At the r²SCAN level, a neutral Pd vacancy in TiNbPdZn in P4mm (32-atom cell) shows a mean outward shift of the defect site's first shell of neighbours of -0.040 Å and a largest shift of a host atom of 0.123 Å. At the r²SCAN level, substitutional lead on the indium site (Pb_In) in InNaK₂Br₄ in P2/m (1 out of 4) shows a net spin moment of the cell of 1 μB and a largest spin moment on one atom of 0.420 μB. At the r2SCAN+SOC level, the (110) surface of TaCu2Al in P4/mmm (8.1 Å film) shows a surface energy of 1.97 J/m2. According to MS-B86bl, the (100) surface of IrPd3 in I4/mmm (7.8 Å film) (remark: doubtful: it includes the strain energy of another functional's geometry) has a surface energy of 1.95 J/m2. According to GGA-PBEsol, a neutral missing selenium atom (V_Se) in YLaSeS in R3m (28-atom supercell, elemental reference states) has a formation energy of 4.26 eV. At the DFT-LDA level, a slab model of the (001) surface of AlBiO₃ (roughly 10 angstroms thick, using the ordered phase's crystallographic axes, outermost bismuth atoms replaced by yttrium) shows an electron affinity of 3.04 eV. At the HSE level, substitutional tin on the aluminum site (Sn_Al) (site 1 of 2) in Al₂NbTi in I-4m2 (1 out of 18) (remark: doubtful: it includes the strain energy of another functional's geometry) shows a substitution energy of 0.40 eV. According to r²SCAN, Fe2Bi5O12 in P-1 (remark: not the ground state) has a lattice constant a of 5.857 Å, a lattice constant b of 6.941 Å and a lattice constant c of 7.377 Å. According to PET-OMAD-S (machine-learned potential), Sr₆As₃P in Cm has a shear modulus (Hill average) of 15.99 GPa, a Young's modulus (Hill average) of 41.45 GPa, a highest zone-centre vibration of the computed cell of 215.6 cm⁻¹, an energy of mixing from Sr3P2 and Sr3As2 in the P-3m1 structure of 1.702 meV/atom, a Poisson's ratio (Hill average) of 0.296 and a longitudinal speed of sound in a polycrystal of 3.636 km/s. According to HSE, substitutional zinc on the gallium site (Zn_Ga) (site 3 of 3) in Ga₄Cu₃PdY₂ in C222 (1 out of 12) has a density of states within about 0.4 eV of the Fermi level of 0.409 states/eV per atom. At the HSE level, the NiPt₅(010) surface in Cmmm (slab thickness = 5.8 Å) shows a density of states within about 0.2 eV of the Fermi level of 0.443 states/eV per atom, a spin polarisation near the Fermi level of -16.94 % and a largest spin moment on one atom of 1.548 μB. According to MACE-MPA-0 (machine-learned potential), Al₆CuAgNi₂ in P3m1 has a volume of 15.0 Å³/atom.